We ran transition-state theory on ωB97M(2)//PBE0-D3(BJ) on the gas-phase reaction La(OMe)3 → LaH(OMe)2 + HCHO (remark: not checked against measurements; the saddle lies below the separated products; a lower saddle may have been missed) and found that its log10 of the high-pressure rate constant in s⁻¹ (200 °C) is -11.4, its log10 of the high-pressure rate constant in s⁻¹ (300 °C) is -6.2 and its log10 of the high-pressure rate constant in s⁻¹ (400 °C) is -2.5. We ran transition-state theory on PBE0-D3(BJ) on the gas-phase reaction AsH2(tBu) → AsH + isobutane (remark: not checked against measurements; the products need a change of spin) and found that its log10 of the high-pressure rate constant in s⁻¹ (200 °C) is -8.6, its log10 of the high-pressure rate constant in s⁻¹ (300 °C) is -4.8 and its log10 of the high-pressure rate constant in s⁻¹ (400 °C) is -2.1. We ran transition-state theory on r2SCAN-D4//ωB97M-V on the gas-phase reaction V(OtBu)4 → V(OH)(OtBu)3 + Me2C=CH2 (remark: not checked against measurements) and found that its log10 of the high-pressure rate constant in s⁻¹ (200 °C) is -6.8, its log10 of the high-pressure rate constant in s⁻¹ (300 °C) is -3.0 and its log10 of the high-pressure rate constant in s⁻¹ (400 °C) is -0.4. When the gas-phase reaction SbH2(SMe) → SbH + MeSH is calculated with transition-state theory on CCSD(T)//PBE0-D3(BJ) (remark: not checked against measurements; the products need a change of spin), the log10 of the high-pressure rate constant in s⁻¹ (200 °C) is -3.7, the log10 of the high-pressure rate constant in s⁻¹ (300 °C) is -0.7 and the log10 of the high-pressure rate constant in s⁻¹ (400 °C) is 1.4. When the gas-phase reaction SiH3(OSiH3) → SiH2 + SiH3(OH) is calculated with transition-state theory on PBE0-D3(BJ) (remark: not checked against measurements; the saddle lies below the separated products), the log10 of the high-pressure rate constant in s⁻¹ (200 °C) is -22.3, the log10 of the high-pressure rate constant in s⁻¹ (300 °C) is -15.9 and the log10 of the high-pressure rate constant in s⁻¹ (400 °C) is -11.4. We ran transition-state theory on ωB97M-V//PBE0-D3(BJ) on the gas-phase reaction AsH2(NEt2) → AsH + HNEt2 (remark: not checked against measurements; the products need a change of spin) and found that its log10 of the high-pressure rate constant in s⁻¹ (200 °C) is -6.2, its log10 of the high-pressure rate constant in s⁻¹ (300 °C) is -2.8 and its log10 of the high-pressure rate constant in s⁻¹ (400 °C) is -0.4. When the gas-phase reaction Se(NiPr2)2 → Se(NHiPr)(NiPr2) + propene is calculated with transition-state theory on ωB97M(2)//PBE0-D3(BJ) (remark: not checked against measurements), the log10 of the high-pressure rate constant in s⁻¹ (200 °C) is -17.0, the log10 of the high-pressure rate constant in s⁻¹ (300 °C) is -11.7 and the log10 of the high-pressure rate constant in s⁻¹ (400 °C) is -8.0. We ran transition-state theory on PBE0-D3(BJ) on the gas-phase reaction GeCl3(NMe2) → GeHCl3 + MeN=CH2 (remark: not checked against measurements) and found that its log10 of the high-pressure rate constant in s⁻¹ (200 °C) is -19.8, its log10 of the high-pressure rate constant in s⁻¹ (300 °C) is -14.0 and its log10 of the high-pressure rate constant in s⁻¹ (400 °C) is -9.9. We ran transition-state theory on CCSD(T)//ωB97M-V on the gas-phase reaction Si2H6 → SiH2 + SiH4 (remark: not checked against measurements; the saddle lies below the separated products) and found that its log10 of the high-pressure rate constant in s⁻¹ (200 °C) is -7.3, its log10 of the high-pressure rate constant in s⁻¹ (300 °C) is -3.1 and its log10 of the high-pressure rate constant in s⁻¹ (400 °C) is -0.5. We ran transition-state theory on PBE0-D3(BJ) on the gas-phase reaction BH2(NEt2) → BH2(NHEt) + C2H4 (remark: not checked against measurements) and found that its log10 of the high-pressure rate constant in s⁻¹ (200 °C) is -25.1, its log10 of the high-pressure rate constant in s⁻¹ (300 °C) is -18.1 and its log10 of the high-pressure rate constant in s⁻¹ (400 °C) is -13.3. When the gas-phase reaction GaMe2(OMe) → GaHMe2 + HCHO is calculated with transition-state theory on ωB97M-V//PBE0-D3(BJ) (remark: not checked against measurements; the saddle lies below the separated products), the log10 of the high-pressure rate constant in s⁻¹ (200 °C) is -3.8, the log10 of the high-pressure rate constant in s⁻¹ (300 °C) is -0.8 and the log10 of the high-pressure rate constant in s⁻¹ (400 °C) is 1.3. When the gas-phase reaction TeH(iPr) → TeH2 + propene is calculated with transition-state theory on r2SCAN-D4//PBE0-D3(BJ) (remark: not checked against measurements), the log10 of the high-pressure rate constant in s⁻¹ (200 °C) is -4.5, the log10 of the high-pressure rate constant in s⁻¹ (300 °C) is -1.2 and the log10 of the high-pressure rate constant in s⁻¹ (400 °C) is 1.2. We ran transition-state theory on r2SCAN-D4//PBE0-D3(BJ) on the gas-phase reaction GeH3(NHMe) → GeH4 + HN=CH2 (remark: not checked against measurements) and found that its log10 of the high-pressure rate constant in s⁻¹ (200 °C) is -23.4, its log10 of the high-pressure rate constant in s⁻¹ (300 °C) is -17.1 and its log10 of the high-pressure rate constant in s⁻¹ (400 °C) is -12.6. We ran transition-state theory on ωB97M(2)//PBE0-D3(BJ) on the gas-phase reaction Nb(NtBu)H(NEt2)2 → Nb(NtBu)(NEt2) + HNEt2 (remark: not checked against measurements; the saddle lies below the separated products; a ground state's spin is unsure; the products need a change of spin) and found that its log10 of the high-pressure rate constant in s⁻¹ (200 °C) is -14.3, its log10 of the high-pressure rate constant in s⁻¹ (300 °C) is -8.2 and its log10 of the high-pressure rate constant in s⁻¹ (400 °C) is -3.9. We ran transition-state theory on CCSD(T)//PBE0-D3(BJ) on the gas-phase reaction SiH2(NEt2)2 → Si(NEt2)2 + H2 (remark: not checked against measurements) and found that its log10 of the high-pressure rate constant in s⁻¹ (200 °C) is -19.9, its log10 of the high-pressure rate constant in s⁻¹ (300 °C) is -14.1 and its log10 of the high-pressure rate constant in s⁻¹ (400 °C) is -10.0. When the gas-phase reaction SiCl3(OiPr) → SiHCl3 + Me2CO is calculated with transition-state theory on ωB97M-V//PBE0-D3(BJ) (remark: not checked against measurements), the log10 of the high-pressure rate constant in s⁻¹ (200 °C) is -19.0, the log10 of the high-pressure rate constant in s⁻¹ (300 °C) is -13.4 and the log10 of the high-pressure rate constant in s⁻¹ (400 °C) is -9.4.